Calculated properties

1. ditantalum carbide (Ta₂C) (space group P3̄m1), diffusion of interstitial tungsten: r²SCAN Bader charge of W (at the transition state) -0.55 e, magnetic moment of W (at the transition state) 0.0 μB, relaxation volume (at the transition state) 25.4 Å³, shortest W-C distance (at the transition state) 2.06 Å, shortest W-Ta distance (at the transition state) 2.27 Å
2. uncovered (110) face of tungsten, surface W atom (bonded to 10 W, and to Si of the adsorbate; level with the adsorbate-free surface's top heavy atom) beside intact adsorbed SiF4, coverage = 0.88/nm2: r2SCAN on r2SCAN+rVV10 geometries (remark: partly dissociated, with a bond stretched by over 18%; at best metastable, as a reacted form is lower) Bader charge of W (ground state) 0.02 e, Bader charge of W (with the core hole, counting its charge) -0.62 e
3. β-Si₃N₄(0001) (6.0 NH₂/nm², 6.0 NH/nm²), W atom (in F4H2NW; bonded to 4 F and N, and to N of the surface) of the adsorbed product of the step N-WF5* + NH3 → N-WF4(NH2)* + HF (earlier: WF6 binds at N-H and loses F as HF), coverage = 0.67/nm2: r2SCAN on r2SCAN+rVV10 geometries (remark: the product may have lower forms) Bader charge of W (ground state) 3.04 e
4. W(110)/a-HfO₂/W(110), W atom (bonded to 2 O at 2.10 to 2.33 Å and 8 W at 2.70 to 3.29 Å; in the electrode's outer plane) in a stack: r²SCAN (remark: one small model of the interface; the stack has a lower, rebuilt form) Bader charge of W (ground state) 0.52 e
5. W on Ta's site in amorphous Ta4N5, mean over sites: r²SCAN (remark: a learned potential made the glass) Bader charge of W 1.51 e, Bader volume of W 13.7 Å³, magnetic moment of W 0.0 μB, distance from W to its nearest atom 2.04 Å
6. Cu (space group Fm-3m), W on Cu's site at the intrinsic stacking fault on (111): r²SCAN Bader charge of W (on the site nearest the fault plane) 0.59 e, distance from W to its nearest atom (on the site nearest the fault plane) 2.564 Å, Bader charge of W (far from the fault) 0.58 e, distance from W to its nearest atom (far from the fault) 2.565 Å, relaxation volume (far from the fault) 5.8 Å³
7. bare m-WO₃(001) surface, surface W atom (bonded to 5 O; 2.4 Å below the surface's top heavy atom; one of 4 alike): r2SCAN on r2SCAN+rVV10 geometries Bader charge of W (ground state) 3.06 e, Bader charge of W (with the core hole, counting its charge) 2.89 e
8. uncovered (0001) face of ruthenium, W atom (in Cl3W; bonded to 3 Cl, and to 4 Ru of the surface) of the adsorbed product of the step WCl4* → WCl3* + Cl* (earlier: WCl5 dissociates at its bond to Cl), coverage = 0.99/nm2: r2SCAN on r2SCAN+rVV10 geometries (remark: the product may have lower forms) Bader charge of W (ground state) 1.35 e, Bader charge of W (with the core hole, counting its charge) 0.91 e, adsorbate's gain of Bader electrons with the core hole (which overstates the charge transfer) 1.30
9. W(110)/a-SiO₂/W(110) MIM structure with 1.8 added oxygen atoms per nm², W atom (bonded to 3 O at 2.17 to 2.25 Å and 8 W at 2.71 to 3.22 Å; in the electrode's outer plane) in a stack: r²SCAN (remark: one small model of the interface; the stack has a lower, rebuilt form) Bader charge of W (ground state) 0.70 e
10. 1T-TiS₂ monolayer, free-standing, with adjacent upper-face and lower-face S vacancies at minimum separation and one W atom, relaxed adsorption geometry: r2SCAN+rVV10 Bader charge of W 0.66 e, Hirshfeld moment of W 0.37 μB, net spin moment 0.08 μB, shortest W-S distance 2.30 Å, shortest W-Ti distance 2.44 Å
11. hafnium mononitride (HfN) (space group Fm3̄m), point defect W_{Hf}: r²SCAN Bader charge of W 1.19 e, magnetic moment of W 0.0 μB, relaxation volume -2.8 Å³, shortest W-N distance 2.29 Å
12. 2H-tungsten disulphide (space group P6₃/mmc), nearest-neighbor Cl_{S}–Hᵢ pair, polytype 2H, measured unit-cell dimensions, charge q = 0: r²SCAN Bader charge of W (one atom 2.5 Å from the defect's centre, the lower in value of 2 sorts there) 1.27 e, Bader charge of W (mean over 2 atoms 2.5 Å from the defect's centre, the higher in value of 2 sorts there) 1.38 e, Bader charge of S (mean over 2 atoms 3.0 Å from the defect's centre, the lower in value of 2 sorts there) -0.70 e, Bader charge of S (one atom 3.0 Å from the defect's centre, the higher in value of 2 sorts there) -0.66 e, Bader charge of S (mean over 2 atoms 3.2 Å from the defect's centre) -0.69 e, Bader charge of S (mean over 2 atoms 3.5 Å from the defect's centre) -0.65 e
13. α-cristobalite SiO₂(101) slab with single (Q3) silanols at a coverage of 4.9 nm⁻², W atom (in F5W; bonded to 5 F, and to O of the surface) of the adsorbed product of the step O-H* + WF6 → O-WF5* + HF, coverage = 0.61/nm2: r2SCAN on r2SCAN+rVV10 geometries (remark: the product may have lower forms; less sure, as electrons probably drifted into a level that the hole pulls down) Bader charge of W (with the core hole, counting its charge) 3.23 e, adsorbate's gain of Bader electrons with the core hole (which overstates the charge transfer) 0.44
14. amorphous Al₂O₃ with a surface OH density of 7.2 nm⁻², W atom (bonded to O and 4 Cl, and to O of the surface) of intact adsorbed WOCl4, coverage = 0.90/nm2: r2SCAN on r2SCAN+rVV10 geometries (remark: one small patch, and a learned potential made the glass; the surface is metastable, as it has a lower form; a bond of the surface opens) Bader charge of W (ground state) 2.65 e
15. 2H-tungsten(IV) selenide (space group P6₃/mmc), nearest-neighbor Cl_{Se}–N_{Se} pair, 2H polytype, at the measured lattice, charge 0, atom: W with 1 N at 2.00 Å, 4 Se at 2.52 to 2.54 Å and 1 Cl at 2.54 Å, 2.0 Å from the defect: r²SCAN Bader charge of W (ground state) 1.36 e, change in the Bader charge of W (from the perfect crystal) 0.26 e
16. W atom inserted into amorphous Pd₇₈Cu₆Si₁₆, initially placed in the largest voids and relaxed, averaged over sites: r²SCAN (remark: a learned potential made the glass) Bader charge of W (at the easiest hop's saddle) 1.15 e, Bader volume of W (at the easiest hop's saddle) 13.7 Å³, magnetic moment of W (at the easiest hop's saddle) 0.0 μB, distance from W to its nearest atom (at the easiest hop's saddle) 2.43 Å
17. hydroxylated (0001) surface of wurtzite ZnO with 5.6 bridging OH groups per nm², W atom (in F5W; bonded to 5 F, and to 2 O of the surface) of the adsorbed product of the step O-H* + WF6 → O-WF5* + HF, coverage = 0.92/nm2: r2SCAN on r2SCAN+rVV10 geometries (remark: the slab has an unscreened polarization field; the product may have lower forms; less sure, as electrons probably drifted into a level that the hole pulls down) Bader charge of W (with the core hole, counting its charge) 3.12 e, adsorbate's gain of Bader electrons with the core hole (which overstates the charge transfer) 0.59
18. HfZrO4 (space group Pc), W on Hf's site next to interstitial O, polar orthorhombic phase, Hf and Zr in alternate (001) planes, charge +2, on the O site with 2 Zr at 2.04 to 2.16 Å and 1 Hf at 2.13 Å, atom: W with 7 O at 1.86 to 2.14 Å, part of the defect: r²SCAN Bader charge of W (ground state) 3.04 e
19. one W atom on free-standing pristine monolayer 1H-WSe2, at 4% biaxial tension, where it lands: r2SCAN+rVV10 Bader charge of W 0.46 e, Hirshfeld moment of W 4.08 μB, net spin moment 6 μB, shortest W-Se distance 2.56 Å, shortest W-W distance 3.04 Å
20. individual W atom on a free-standing 1H-WS₂ monolayer in which O occupies one S site of the upper S plane, landing site for approach from below: r2SCAN+rVV10 Bader charge of W 0.89 e, Hirshfeld moment of W 2.61 μB, net spin moment 4 μB, shortest W-S distance 2.23 Å, shortest W-W distance 2.75 Å
21. hydroxylated m-HfO₂(1̄11) with terminal and bridging OH coverages of 2.3 and 2.3 nm⁻², W atom (bonded to 6 F, and to 2 O of the surface) of intact adsorbed WF6, coverage = 0.76/nm2: r2SCAN on r2SCAN+rVV10 geometries Bader charge of W (ground state) 3.31 e
22. indium gallium zinc oxide (InGaZnO₄) (space group P2/m), nearest-neighbor Li_{Zn}–W_{In} pair, Ga and Zn ordered in rows, charge +2, on the In site with 6 O at 2.15 to 2.21 Å, atom: W with 6 O at 1.84 to 2.06 Å, part of the defect: r²SCAN Bader charge of W (ground state) 3.06 e
23. W adatom on free-standing h-BN monolayer with one 90°-rotated bond (Stone-Wales defect), relaxed adsorption geometry, approach from above: r2SCAN+rVV10 (remark: the atom heals the defect) Bader charge of W 0.85 e, Hirshfeld moment of W 1.66 μB, net spin moment 2 μB, shortest W-N distance 2.00 Å, shortest W-B distance 2.06 Å
24. tantalum disilicide (TaSi₂) (space group P6₂22), tungsten diffusing by the vacancy mechanism, Ta-site substitutional–vacancy pair, vacancy also on the Ta site: r²SCAN Bader charge of W (in the lowest state) 0.17 e, magnetic moment of W (in the lowest state) 0.0 μB, relaxation volume (in the lowest state) -7.8 Å³, shortest W-Si distance (in the lowest state) 2.56 Å, shortest W-Ta distance (in the lowest state) 3.22 Å
25. amorphous Al2O3 between W(110) electrodes with 6.2 more O per nm², W atom (bonded to 1 O at 2.08 Å and 9 W at 2.58 to 3.21 Å; in the electrode's outer plane) in a stack: r²SCAN (remark: one small model of the interface; the stack has a lower, rebuilt form) Bader charge of W (ground state) 0.12 e
26. niobium metal (Nb) (space group Im3̄m), point defect W_{Nb}: r²SCAN Bader charge of W -1.02 e, magnetic moment of W 0.0 μB, relaxation volume -2.5 Å³, shortest W-Nb distance 2.82 Å
27. W single atom + V_S(top) in free-standing 1T-PtS₂ monolayer, relaxed adsorption geometry, approach from above: r2SCAN+rVV10 Bader charge of W 1.09 e, Hirshfeld moment of W 1.89 μB, net spin moment 2 μB, shortest W-Pt distance 2.45 Å
28. IrO2 (space group P42/mnm), W on Ir's site: r²SCAN Bader charge of W 3.02 e, magnetic moment of W 0.0 μB, relaxation volume 2.7 Å³, shortest W-O distance 1.93 Å
29. titanium disilicide (TiSi₂) (space group Fddd), tungsten diffusing by the vacancy mechanism, Ti-site substitutional–vacancy pair, vacancy also on the Ti site, a shortest and c longest axis: r²SCAN Bader charge of W (in the lowest state) 0.12 e, magnetic moment of W (in the lowest state) 0.0 μB, relaxation volume (in the lowest state) -6.1 Å³, shortest W-Si distance (in the lowest state) 2.53 Å, shortest W-Ti distance (in the lowest state) 3.17 Å
30. bare NiSi (010) substrate (Pnma axes, b < a, c), W atom (bonded to 6 C) of intact adsorbed W(CO)6, coverage = 0.89/nm2: r2SCAN on r2SCAN+rVV10 geometries (remark: the thin slab distorts; the surface is metastable, as it has a lower form; a bond of the surface opens) Bader charge of W (ground state) 1.54 e, Bader charge of W (with the core hole, counting its charge) 1.21 e, adsorbate's gain of Bader electrons with the core hole (which overstates the charge transfer) 0.86
31. W on Ni's site in amorphous Ni50Ta50, mean over sites: r²SCAN (remark: a learned potential made the glass) Bader charge of W -0.39 e, Bader volume of W 17.5 Å³, magnetic moment of W 0.0 μB, distance from W to its nearest atom 2.42 Å
32. moly disilicide (MoSi₂) (space group I4/mmm), point defect W_{Mo}: r²SCAN Bader charge of W 0.06 e, magnetic moment of W 0.0 μB, relaxation volume 0.2 Å³, shortest W-Si distance 2.61 Å, shortest W-Mo distance 3.20 Å